According to r2SCAN, Rb2CuAgZn2S4 (space group C2/m) has a formation energy referenced to the Cmme phases of RbAgZnS2 and RbCuZnS2 of -0.971 meV atom⁻¹.